Computed values

- AsSI (space group P-1, no. 2): rVV10 atomic volume 29.7 Å³ per atom